First-principles data

Br4 Cd1 Cl2 Ir1 Rb1 in C2, #5 by hybrid DFT (HSE06) -> cell volume per atom 33.5 A^3/atom